Calculated properties

Formula, Symmetry, System, Method, Density of states within about 0.4 eV of the Fermi level [states/eV per atom]
TaSi₄C₅, "P3m1, trigonal", "neutral V_{Si} defect (site 2 of 4), supercell of 40 atoms", LDA, 0.243
Ge₅C, "P1̄, triclinic", "neutral V_{Ge} defect (site 2 of 5), supercell of 24 atoms", PBE+rVV10L, 0.232
Ti4GeSi7, C2, -, MS2, 0.345
RhRu₉, "P6̄m2, hexagonal", "Pd_{Ru} defect (site 4 of 5), Pd doping level: 11.1%", PBEsol+SOC, 0.947
Rh₆MgAs₄, "P6̄m2, hexagonal", "Pt_{Rh} defect (4-fold site), 1 in every 18 substituted", r²SCAN, 0.442
rock-salt TaC, Fm-3m, "V substituting for Ta, 1 in 16", GGA-PBEsol, 0.334
TiHf₃N₄, "Pm3̄m, cubic", "substitutional vanadium impurity at the Ti site, 1 in every 4 substituted", GGA-PBE, 0.387
ThRhGa, P-62m, "Zr substituting for Th, 16.7% Zr", LDA, 0.678